dissociation step *RhCl(PF3)2 → *RhCl(PF3) + *PF3 on Cl/Rh(111) with 6.4 Cl atoms per nm² already on the surface, A = 1.57 nm²
functional: optB88-vdW//rev-vdW-DF2
remark: the same calculation in rev-vdW-DF2 missed its lab check on clean surfaces' barriers; the saddle has no imaginary mode on a rigid slab; the saddle is mainly another motion than the bond's breaking
activation barrier from the adsorbed reactant: 1.22 eV
energy of the transition state less that on the clean surface, both relative to the gas: 2.35 eV

c-[C(C(CH3)2)CHCHC(CH3)CHCH]* → c-[C(C(CH2)(CH3))CHCHC(CH3)CHCH]* + H* on Ru(0001)
functional: RPBE//rev-vdW-DF2
activation barrier from the adsorbed reactant: 0.73 eV

*SiN(CH3)2 → *N(CH3)2 + *Si over Mo(110)
functional: rev-vdW-DF2
remark: this method missed its lab check
activation barrier from the adsorbed reactant: 0.52 eV

dissociation of adsorbed CH3NCH2 into adsorbed CH3NCH and H on Mo/Si-terminated tetragonal MoSi2(110)
functional: optB88-vdW//rev-vdW-DF2
remark: the same calculation in rev-vdW-DF2 missed its lab check
activation barrier from the adsorbed reactant: 0.60 eV
energy of the transition state relative to the gas-phase reactant: -1.48 eV

CH3NCH2* → CH3NCH* + H* on the Si-terminated NbSi2(10-12) surface
functional: RPBE//rev-vdW-DF2
activation barrier from the adsorbed reactant: 0.78 eV
energy of the transition state relative to the gas-phase reactant: -0.09 eV

*CF2 → *CF + *F over Ir(111)
functional: r2SCAN+rVV10//rev-vdW-DF2
remark: the same calculation in rev-vdW-DF2 missed its lab check
activation barrier from the adsorbed reactant: 0.32 eV

the reaction CH3CH2CH2CH2* → CH3CH2CH2CH* + H* on Al-terminated γ-TiAl(110)
functional: r2SCAN+rVV10//rev-vdW-DF2
remark: the same calculation in rev-vdW-DF2 missed its lab check; the slab's lower magnetic state isn't used
activation barrier from the adsorbed reactant: 0.72 eV

dissociation step Al(N(CH3)2)I_ads → Al(N(CH3)2)_ads + I_ads at the Al/Sc-terminated (111) face of Al3Sc
functional: r2SCAN+rVV10//rev-vdW-DF2
remark: the same calculation in rev-vdW-DF2 missed its lab check
activation barrier from the adsorbed reactant: 0.32 eV

reaction Ti(CH3CH(CH3)O)2(NH3)* → Ti(CH3CH(CH3)O)2* + NH3* on N/Ti-terminated TiN(100)
functional: rev-vdW-DF2
remark: this method missed its lab check
activation barrier from the adsorbed reactant: 0.48 eV

reaction Ta((CH3)3CN)(N(CH3)2)2* → Ta(N(CH3)2)2* + (CH3)3CN* on Si-terminated TaSi2(10-12)
functional: r2SCAN+rVV10//rev-vdW-DF2
remark: the same calculation in rev-vdW-DF2 missed its lab check
activation barrier from the adsorbed reactant: 1.58 eV